Simulation summary

compound	space group	system	functional	Voronoi atomic spin population ρ [electrons]
alpha-quartz SiO2	P3221	Mg on Si's site next to interstitial Li, charge 0, spin 1/2, about C1 symmetry, nucleus: Si with 4 O at 1.59 to 1.67 Å, 1.67 Å from the atom with the most spin	DD-PBE0 on HSE06 geometries	-0.008